Computed values

CuMnSc2Si4 in Amm2 | PBEsol | ρ_calc 4.697 g/cc | mean nearest-neighbour distance 2.457 angstrom | a 6.160 angstrom | lattice parameter b 3.900 angstrom | length of lattice vector c 9.439 angstrom | average distance from the Si site to its 12 nearest neighbors 2.736 angstrom
AlIn3NSb3 in P3m1 | r²SCAN | ρ_calc 5.472 g/cc | mean nearest-neighbour distance 2.536 angstrom | a 4.293 angstrom | length of lattice vector c 14.27 angstrom | average distance from the Sb site to its 4 nearest neighbors 2.735 angstrom